We ran rev-vdW-DF2 on cyclo-CH2CH2CH2CH2CH2 adsorbed on Rh(111) and found that its length of the longest C-C bond within the adsorbed species is 1.55 Å.